DFT results

[PBE0@PBE] InP, (110) thin film, about 8 Å thick, with N for the outermost P: calculated band gap = 0.84 eV
[PBEsol] trigonal Si₃C₂Ge (112̄0) in No. 156, 8.1 Å film: calculated band gap = 0.00 eV
[vdW-DF] zincblende SiC (110), 13.9 Å film, hydrogen-capped: conduction band minimum below the vacuum level = 3.37 eV
[HSE06@PBE] Sn2GeSe6 in C2/m: calculated E_g^dir = 0.855 eV
[PBE] diamond cubic Si (001) in No. 227, 12.3 Å film, hydrogen-capped: E_surf with the bulk solid and H₂ molecules as reference states = 0.468 J m⁻²
[LDA] wurtzite BP (101̄0) in No. 186, 5.5 Å film: conduction band minimum below the vacuum level = 4.77 eV
[r2SCAN] tetragonal Sc₂AgNaTe₄ in No. 123, Te-site Br (BrTe) (next to 2 Ag and 4 Sc), 1 in 16: density of states N(E) averaged over approximately E_F ± 0.4 eV = 0.254 states/eV per atom
[MACE-MPA-0 (machine-learned potential)] orthorhombic W₂Ta₂CN₃ in No. 42: enthalpy of formation = -0.56 eV/atom
[vdW-DF-C09] orthorhombic NbTaN₂ in No. 44 (remark: doubtful): density of states N(E) averaged over approximately E_F ± 0.2 eV = 0.067 states/eV per atom
[PBE] orthorhombic Ti₅Zr₃N₄ in No. 38, neutral N vacancy (VN) (next to 4 Ti and 2 Zr), 24-atom cell, from the pure elements (remark: doubtful: it includes the strain energy of another functional's geometry): E_f = 4.41 eV
[HSE06] trigonal Si₃Ge₅ in No. 156: calculated largest gap near E_F = 0.958 eV, calculated energy gap between occupied and unoccupied states = 0.958 eV
[r2SCAN] NaLi3Nb4O12 in C2: ⟨ε_∞⟩ = 3.877, static refractive index n(0) averaged over directions = 1.969
[PBEsol] ilmenite-type MgGeO₃ (112̄0), 9.9 Å film: mean nearest-neighbour distance = 1.879 angstrom, vertical distance between the film's topmost and bottommost nuclei = 9.241 angstrom, shortest interatomic distance = 1.789 angstrom
[PBEsol+D3(BJ)] SnO₂, O-site P (PO) in a sheet, 4.17% P: total magnetic moment per cell = 1 μ_B, maximum local spin moment = 0.596 μ_B
[r2SCAN] La2Pd5Au5 in P-3m1, Y substituting for La, 1 in 6: density of states N(E) averaged over approximately E_F ± 0.4 eV = 0.369 states/eV per atom
[SCAN] Mg2MoN2Cl in P-6m2 (remark: doubtful): density of states N(E) averaged over approximately E_F ± 0.4 eV = 0.412 states/eV per atom
[PBE] NiCuAl2 in Cm, (010) surface, 8.7 Å film: work function Φ = 4.37 eV
[PBEsol] YPtGe in F-43m: mean atomic volume = 21.5 A^3/atom
[MACE-MPA-0 (machine-learned potential)] NiSi2 in P-3m1: enthalpy of formation = -0.10 eV/atom; vs experiment: NiSi2 (Fm-3m): formation enthalpy -87.7 kJ/mol
[PBE] monoclinic Si₅C₂Ge₃ in No. 8, Si-site In (InSi) (site 2 of 5), 1 in 15: length of lattice vector a = 6.263 angstrom, lattice parameter b = 3.618 angstrom, c = 15.44 angstrom, mean dopant–neighbour distance over the 4 closest atoms = 2.495 angstrom, volume change per atom = 1.324 %
[PBEsol] HfC in I4/mmm, neutral C vacancy, under +0.5% of biaxial strain in the (001) plane, 32-atom cell: average displacement of first-nearest-neighbor atoms away from the defect site = 0.078 angstrom, largest displacement of a host atom = 0.080 angstrom
[PBE+U] monoclinic Ti₂ZrPb₃O₉ in No. 6, Ti-site Fe (FeTi) (6-fold site), 1 in 4: total magnetic moment per cell = 4 μ_B, maximum local spin moment = 3.527 μ_B
[HSE06@PBE] tetragonal GeS₂ in No. 122: calculated largest gap near E_F = 3.548 eV, calculated energy gap between occupied and unoccupied states = 3.548 eV; vs experiment: GeS2 (amorphous): optical gap 3.2 eV (298 K, approximate)
[r²SCAN+D3(BJ)] monoclinic Sb₄Se₃Te₃ in No. 12, two-dimensional crystal, 2 layers: orientationally averaged effective hole mass (harmonic average) = 0.396 m_0